perovskite cell of 8 BaTiO3 units with 5 of its titanium atoms replaced by tin, one quasi-random cell, stress-free, space group Amm2 by r²SCAN+rVV10 (remark: not checked against measurements) => effective coordination number of Ti 5.1, maximum deviation of titanium from its ideal crystallographic position 0.18 angstrom, average bond length at the Sn sites 2.058 angstrom, shortest bond distance involving tin 2.020 angstrom, effective coordination number of Sn 6, maximum deviation of tin from its ideal crystallographic position 0.03 angstrom
Sr4Ti3O10 (Ruddlesden-Popper), (001) film clamped to the lattice of SrVO3, space group Cmce by r²SCAN+rVV10 (remark: not checked against measurements) => effective coordination number of Ti 5.9, maximum deviation of titanium from its ideal crystallographic position 0.04 angstrom, maximum deviation of oxygen from its ideal crystallographic position 0.24 angstrom